As measured, unstrained Cu2ZnSiS4 (orthorhombic, wurtzite-derived, Pmn21) has a band gap of 3.04 eV. According to HSE06, orthorhombic CZSiS (Cu2ZnSiS4) in Pmn21 (ε = +1.5% along [001], all other strain components zero) has a calculated bandgap of 2.6 eV. According to HSEsol, orthorhombic Zr2TiV6Mn3 in Immm has a calculated bandgap of 0.0 eV. According to BEEF-vdW, orthorhombic Al3Mo5 in Imm2 has a calculated bandgap of 0.0 eV. According to optB86b-vdW, monoclinic MnVSe3 in P21/m (under biaxial strain of +2.25% in the (001) plane) has a calculated bandgap of 0.0 eV.